EAM (force field) predicts that Zr₃TaNi₂ (space group Fmm2) (remark: without LO-TO splitting) has a top zone-centre optical mode of 275 cm^-1.